Calculations on interstitial H in amorphous In-Ga-Zn oxide (In:Ga:Zn = 1:2:1) (mean over sites) with HSE06 + transition-state theory with r2SCAN prefactors (remark: a learned potential made the glass; not checked against measurements; leaves out hops that are too fast for the theory, which lowers the mean) yield a common logarithm of the proton jump frequency in s⁻¹ from one O to another over the lowest barrier, charge state +1, at 400 °C of 7.5. With HSE06 (relaxed in HSE06) + transition-state theory with r2SCAN prefactors, we obtain for oxygen vacancy in amorphous indium–aluminum–zinc oxide (In:Al:Zn atomic ratio 3:1:2) (averaged across sites) (remark: a learned potential made the glass; not checked against measurements) a log10 k_hop(100 °C) in s⁻¹, minimum-Em vacancy jump, vacancy charge +2 of 4.4 and a log10 k_hop(250 °C) in s⁻¹, minimum-Em vacancy jump, vacancy charge +2 of 6.9.